Computed values

PET-OMat-S (machine-learned potential) run on MoReS4 [Cm] (remark: doubtful: it includes the strain energy of another functional's geometry) finished: formation energy = -0.61 eV per atom